CaCoGe [P4/nmm], double counting: fixed, kelvin: 600
functional: PBEsol+DMFT at 600 K with a fixed double counting
percentage of magnetic-ion-derived states at the poorer edge of the DMFT gap Eg, reported as 0 if Eg is zero or set by a wide band: 0.0 %